Computed values

At the RPBE//r2SCAN+rVV10 level, the reaction HfH3* + Cl* → Hf vacancy + HfH3Cl(g) at a top Hf atom (originally bonded to 4 O and 3 Cl) on Cl-terminated m-HfO2(-111) (9.2 Cl nm⁻²) (1.31 nm² surface cell) (remark: not checked against measurements; includes the strain of a crowded layer; may include a rearrangement of the surface) shows a ΔE_des of the etch product of 3.56 eV.

At the HSE06-D3(BJ)//r2SCAN+rVV10 level, the reaction Ga(SCH3)3* → Ga vacancy + Ga(SCH3)3(g) at a top Ga atom (originally bonded to 3 F and 2 O) on surface-fluorinated β-Ga2O3(010), 11.6 F nm⁻² (1.37 nm² surface cell) (remark: not checked against measurements; a state may be metastable; the surface is metastable, as it has a lower form) shows a ΔE_des of the etch product of 5.17 eV.

At the rev-vdW-DF2//r2SCAN+rVV10 level, the reaction Hf(OiPr)* + 3 F* → Hf vacancy + HfF3(OiPr)(g) at a top Hf atom (originally bonded to 6 F) on HfF4(100) (1.52 nm² surface cell) (remark: not checked against measurements) shows a ΔE_des of the etch product of 3.16 eV.

According to r2SCAN+rVV10, the reaction Al(py)2* + 3 F* → Al vacancy + AlF3(py)2(g) (py = pyridine) at a top Al atom (originally bonded to 3 F and 3 O) on fluorinated α-Al2O3(0001) with 10.2 F/nm² (rebuilt surface geometry, in-plane cell area 1.37 nm²) (remark: not checked against measurements; a state may be metastable; the starting site has a lower form; the surface has many rebuilt forms, and lower ones may exist) has a ΔE_des of the etch product of 5.14 eV.

According to RPBE//r2SCAN+rVV10, the reaction Al(acac)* + 2 F* → Al vacancy + AlF2(acac)(g) at a top Al atom (originally bonded to 5 F) on α-AlF3(01-12) (CN = 5 site) (1.92 nm² surface cell) (remark: not checked against measurements) has a ΔE_des of the etch product of 2.55 eV.

At the r2SCAN+rVV10 level, the reaction ZrH2* + 2 F* → Zr vacancy + ZrH2F2(g) at a top Zr atom (originally bonded to 6 F) on β-ZrF4 (100) surface (1.54 nm² surface cell) (remark: not checked against measurements) shows a ΔE_des of the etch product of 3.52 eV.

According to r2SCAN+rVV10, the reaction Zr(HCOO)4* + 4 H* (on O) → Zr vacancy holding 4 H + Zr(HCOO)4(g) at a top Zr atom (originally bonded to 6 O) on bare (-111) surface of monoclinic ZrO2 (1.33 nm² surface cell) (remark: not checked against measurements; a state may be metastable) has a ΔE_des of the etch product of 5.89 eV.

At the ωB97M-V//r2SCAN+rVV10 level, the reaction ZnCl2(PEt3)2* + 2 H* (on O) → Zn vacancy holding 2 H + ZnCl2(PEt3)2(g) at a top Zn atom (originally bonded to 3 O) on bare wurtzite ZnO(10-10) (1.34 nm² cell) (remark: not checked against measurements) shows a ΔE_des of the etch product of 3.80 eV.